Calculated properties

Crystal & Theory & Remark & Formation energy (against CH4(g), NH3(g) and H2(g)) [eV] \\
\hline
CH2CNHC adsorbed on Co/Si-terminated CoSi(100) & RPBE//rev-vdW-DF2 & the same calculation in rev-vdW-DF2 missed its lab check & 5.63 \\